{"compound": "Cr monomer at a close-packed step on Al(100)", "method": "transition-state theory on r²SCAN+rVV10", "remark": "this method missed its lab check on barriers", "edge-diffusion jump rate per path along the base of the step at 25 °C [s⁻¹]": 6e+06, "edge-diffusion jump rate per path along the base of the step at 100 °C [s⁻¹]": 8.8e+07, "edge-diffusion jump rate per path along the base of the step at 250 °C [s⁻¹]": 1.9e+09, "edge-diffusion jump rate per path along the base of the step at 400 °C [s⁻¹]": 1e+10}
{"compound": "single Nb adatom at an A step (with a square microfacet) of Re(0001)", "method": "transition-state theory on PBEsol with r²SCAN+rVV10's prefactor", "remark": "the same calculation in r2SCAN+rVV10 missed its lab check on barriers", "edge-diffusion jump rate per path along the base of the step at 25 °C [s⁻¹]": 6300, "edge-diffusion jump rate per path along the base of the step at 100 °C [s⁻¹]": 370000, "edge-diffusion jump rate per path along the base of the step at 250 °C [s⁻¹]": 3.7e+07, "edge-diffusion jump rate per path along the base of the step at 400 °C [s⁻¹]": 4.9e+08}
{"compound": "a single Ru adatom at a close-packed step of Pt(100)", "method": "transition-state theory on PBEsol with r²SCAN+rVV10's prefactor", "remark": "the same calculation in r2SCAN+rVV10 missed its lab check on barriers", "edge-diffusion jump rate per path along the base of the step at 25 °C [s⁻¹]": 0.00040, "edge-diffusion jump rate per path along the base of the step at 100 °C [s⁻¹]": 0.69, "edge-diffusion jump rate per path along the base of the step at 250 °C [s⁻¹]": 3300, "edge-diffusion jump rate per path along the base of the step at 400 °C [s⁻¹]": 370000}
{"compound": "single Fe adatom at an A step (with a square microfacet) of Ni(111)", "method": "transition-state theory on r²SCAN+rVV10 with RPBE's prefactor", "remark": "this method missed its lab check on barriers", "edge-diffusion jump rate per path along the base of the step at 25 °C [s⁻¹]": 2.7e+06, "edge-diffusion jump rate per path along the base of the step at 100 °C [s⁻¹]": 4.8e+07, "edge-diffusion jump rate per path along the base of the step at 250 °C [s⁻¹]": 1.2e+09, "edge-diffusion jump rate per path along the base of the step at 400 °C [s⁻¹]": 7.6e+09}